Simulation summary

We ran r²SCAN+D3(BJ)-ATM on C4H8N2O2Se in P-1, No. 2 (1.5 GPa) (remark: doubtful) and found that its electron effective mass is 3.68 electron masses.
We ran r2SCAN meta-GGA on Ra2SrAl2As4 in C2/m, No. 12 and found that its electron effective mass is 0.33 electron masses.
We ran rVV10 on Co3Al4 in I4/mmm, No. 139 (biaxial ε∥ = +0.75%, (001) plane) and found that its energy relative to the unstrained cell is 0.830 meV/atom and its mean in-plane stress, positive in tension is 1.357 GPa.
When Ag3PSe4 in Pmn2_1, No. 31 (biaxial ε∥ = +1.6%, (100) plane) is calculated with r2SCAN meta-GGA, the volume is 24.8 Å³ per atom.
When VMnCoNi in Pmmm is calculated with DFT (PBEsol) (remark: doubtful), the elastic Debye temperature is 570.4 K.
When LuAlCl6 in C2, No. 5 is calculated with rev-vdW-DF2, the formation energy is -2.04 eV per atom.
We ran LDA+U on FeZnPb2O6 in R3, No. 146 ([0001] axis strained uniaxially by +3%) and found that its density of states within about 0.2 eV of the Fermi level is 0.416 states/eV per atom, its spin polarisation near the Fermi level is 17.60 % and its largest spin moment on one atom is 3.539 μB.
When SrP6 in Fddd, No. 70 (4 GPa) is calculated with PBEsol+D3(BJ), the calculated band gap is 0.00 eV.